Computed values

At the PBEsol+SOC level, YMn2B2 (space group I4/mmm) shows a mean density of states in a window of roughly ±0.2 eV centred on E_F of 0.703 states/eV per atom, a highest spin moment of any atom of 0.881 μ_B and a largest absolute orbital contribution to an atom's magnetic moment of 0.006 μ_B.

At the hybrid DFT (HSE06) level, scandium substituting for tantalum (ScTa) in tantalum disilicide (TaSi2) (space group P3112) (substitution level 1/9) shows a substitution energy E_sub of 0.31 eV.